Simulation summary

With MACE-MPA-0+D3(BJ) (machine-learned potential), we obtain for Al2TeO6 (P42/mnm) a heat of formation of -2.42 eV atom⁻¹.